* Ta2Cr3Co [No. 166]: r²SCAN real relative permittivity (n² − k²) at 633 nm 2.3, optical dielectric constant (imaginary part, 633 nm) 40
* Zr3Pt3ZnAl2 [No. 38]: r²SCAN real relative permittivity (n² − k²) at 633 nm 4.5, optical dielectric constant (imaginary part, 633 nm) 32
* ScPt6Cu5 [P2/m]: r²SCAN real relative permittivity (n² − k²) at 633 nm -8.0, optical dielectric constant (imaginary part, 633 nm) 19
* ZrNi2In5 [No. 139]: r²SCAN real relative permittivity (n² − k²) at 633 nm 3.2, optical dielectric constant (imaginary part, 633 nm) 25
* MgTiPt2 [P4/mmm]: r²SCAN real relative permittivity (n² − k²) at 633 nm -8.0, optical dielectric constant (imaginary part, 633 nm) 19
* Ca2Rh3AlSi4 [No. 115]: r²SCAN real relative permittivity (n² − k²) at 633 nm -9.4, optical dielectric constant (imaginary part, 633 nm) 10
* Y3Au4Ga2 [C2/m]: r²SCAN real relative permittivity (n² − k²) at 633 nm -5.8, optical dielectric constant (imaginary part, 633 nm) 13
* Zr6SiBi2 [No. 189]: r²SCAN real relative permittivity (n² − k²) at 633 nm -4.1, optical dielectric constant (imaginary part, 633 nm) 25
* LaPt4GaAl2 [No. 166]: r²SCAN real relative permittivity (n² − k²) at 633 nm -10, optical dielectric constant (imaginary part, 633 nm) 22
* RbAg2(CO3)2 [No. 2]: r²SCAN real relative permittivity (n² − k²) at 633 nm 2.2, optical dielectric constant (imaginary part, 633 nm) 0.86
* Mg3Ga7 [No. 12]: r²SCAN real relative permittivity (n² − k²) at 633 nm -42, optical dielectric constant (imaginary part, 633 nm) 24
* HfZr2Sn2 [No. 127]: r²SCAN real relative permittivity (n² − k²) at 633 nm 4.1, optical dielectric constant (imaginary part, 633 nm) 19
* Ge3Te4 [R-3m]: r2SCAN+rVV10 real relative permittivity (n² − k²) at 633 nm 18, optical dielectric constant (imaginary part, 633 nm) 23
* ThPtIn [P-62m]: r²SCAN real relative permittivity (n² − k²) at 633 nm 4.4, optical dielectric constant (imaginary part, 633 nm) 26
* CuTi3S6 [No. 148]: r²SCAN real relative permittivity (n² − k²) at 633 nm 7.3, optical dielectric constant (imaginary part, 633 nm) 9.5
* SrAu2Ga2 [I4/mmm]: r²SCAN real relative permittivity (n² − k²) at 633 nm -15, optical dielectric constant (imaginary part, 633 nm) 16
* BaPdZn [No. 198]: r²SCAN real relative permittivity (n² − k²) at 633 nm -4.4, optical dielectric constant (imaginary part, 633 nm) 14
* SrAu3Ga4 [No. 123]: r²SCAN real relative permittivity (n² − k²) at 633 nm -15, optical dielectric constant (imaginary part, 633 nm) 23
* TiMnCo [Imma]: r²SCAN real relative permittivity (n² − k²) at 633 nm -0.74, optical dielectric constant (imaginary part, 633 nm) 31
* MnFeZnN [No. 160]: r²SCAN real relative permittivity (n² − k²) at 633 nm -0.30, optical dielectric constant (imaginary part, 633 nm) 18
* Ta4W3 [No. 8]: r²SCAN real relative permittivity (n² − k²) at 633 nm 0.37, optical dielectric constant (imaginary part, 633 nm) 21
* MoFe2Rh5 [I4/mmm]: r²SCAN real relative permittivity (n² − k²) at 633 nm -13, optical dielectric constant (imaginary part, 633 nm) 56
* PtGa3 [No. 63]: r²SCAN real relative permittivity (n² − k²) at 633 nm 2.5, optical dielectric constant (imaginary part, 633 nm) 31
* ScRuGa2 [No. 11]: r²SCAN real relative permittivity (n² − k²) at 633 nm 3.3, optical dielectric constant (imaginary part, 633 nm) 23
* Y8AgGe3Te4 [No. 166]: r2SCAN+rVV10 real relative permittivity (n² − k²) at 633 nm 6.2, optical dielectric constant (imaginary part, 633 nm) 10
* Co2Pd [No. 164]: r²SCAN real relative permittivity (n² − k²) at 633 nm -18, optical dielectric constant (imaginary part, 633 nm) 22
* Cu5Au2Zn4 [No. 12]: r²SCAN real relative permittivity (n² − k²) at 633 nm -16, optical dielectric constant (imaginary part, 633 nm) 4.8
* HoAgPb [No. 186]: r²SCAN real relative permittivity (n² − k²) at 633 nm 9.3, optical dielectric constant (imaginary part, 633 nm) 31
* Sr2Pt4AuAs3 [P-4m2]: r²SCAN real relative permittivity (n² − k²) at 633 nm 4.5, optical dielectric constant (imaginary part, 633 nm) 16
* CrPd3 [No. 139]: r²SCAN real relative permittivity (n² − k²) at 633 nm -10, optical dielectric constant (imaginary part, 633 nm) 16
* ZrCo2Ga5 [No. 139]: r²SCAN real relative permittivity (n² − k²) at 633 nm 7.6, optical dielectric constant (imaginary part, 633 nm) 20
* Co2PtTe4 [No. 227]: r²SCAN real relative permittivity (n² − k²) at 633 nm 3.7, optical dielectric constant (imaginary part, 633 nm) 19